AuNi2Pd2 (No. 59), 2 + 2 superlattice | PBEsol | volume per atom 13.6 A^3/atom
HfZrCoNi (Amm2) | r²SCAN+rVV10 | volume per atom 15.8 A^3/atom
IrGa2 (C2/m) | vdW-DF-C09 | D(E) averaged from about 0.4 eV below to about 0.4 eV above EF 0.268 states/eV per atom
In8BiSb (P-3m1), 1 + 1 superlattice | rSCAN (remark: doubtful: it includes the strain energy of another functional's geometry) | E_f 0.06 eV atom⁻¹